Simulation summary

## ferroelectric LiTaO₃ (R3c), Ag dopant on a Ta site (Ag(Ta))
hybrid DFT (HSE06) results
distance from the Ag atom to its nearest neighbour, O (charge -1): 1.98 Å
displacement of the Ag atom from the lattice site (charge -1): 0.08 Å
distance from the Ag atom to its nearest neighbour, O (charge -2): 2.09 Å
displacement of the Ag atom from the lattice site (charge -2): 0.05 Å
distance from the Ag atom to its nearest neighbour, O (charge -3): 2.09 Å
displacement of the Ag atom from the lattice site (charge -3): 0.01 Å

## ZrSiO₄ (I4₁/amd), Ag at an interstitial site (Agᵢ)
DD-RSH-CAM results
distance from the Ag atom to its nearest neighbour, O (charge +3): 1.90 Å
distance from the Ag atom to its nearest neighbour, O (charge +2): 2.01 Å
distance from the Ag atom to its nearest neighbour, O (charge +1): 2.12 Å
distance from the Ag atom to its nearest neighbour, O (charge 0): 2.14 Å
distance from the Ag atom to its nearest neighbour, O (charge -1): 2.25 Å

## ceria (CeO2), Ag on Ce's site
DD-RSH-CAM results
remark: this charge state isn't settled
distance from the Ag atom to its nearest neighbour, O (charge +5): 1.91 Å
displacement of the Ag atom from the lattice site (charge +5): 0.97 Å
distance from the Ag atom to its nearest neighbour, O (charge +4): 1.93 Å
displacement of the Ag atom from the lattice site (charge +4): 0.87 Å